We ran r²SCAN on the (001) surface of C4 Hf1 Zr5 (#12) and found that its surface energy σ is 1.96 J/m².

We ran r2SCAN+rVV10 on the (11-20) surface of aluminium monosulfide (#160) and found that its surface energy σ is 1.01 J/m².